First-principles data

DFT (r2SCAN) predicts that YAuZn4 (Cmcm) has an interband ε2 at 0.5 eV of 91, an interband ε2 at 0.75 eV of 64, an interband ε2 at 1 eV of 45, an interband ε2 at 1.25 eV of 38, an interband ε2 at 1.5 eV of 30 and an interband ε2 at 2 eV of 14.

DFT (r2SCAN) predicts that Y3PS2 (Immm) has a volume of 22 Å³/atom.